Simulation summary

According to GGA-PBEsol, cubic perovskite O3SrZr has a computed minimum direct band gap of 3.562 eV.
According to PBE0, tetragonal Al2AsP (space group P-4m2) (+1.5% shear strain between [100] and [001]) has a computed minimum direct band gap of 2.892 eV.